compound & space group & case & theory & remark & nearest-neighbour Pt–As distance, charge state +4 [Å] & nearest-neighbour Pt–As distance, charge state +2 [Å] & nearest-neighbour Pt–As distance, charge state +1 [Å] & nearest-neighbour Pt–As distance, charge state 0 [Å] & nearest-neighbour Pt–As distance, charge state -2 [Å] \\
\hline
GeAsSe & Pnna & platinum interstitial (Pt$_{i}$) & DD-RSH-CAM & this charge state isn't settled & 2.42 & 2.38 & 2.39 & 2.37 & 2.37 \\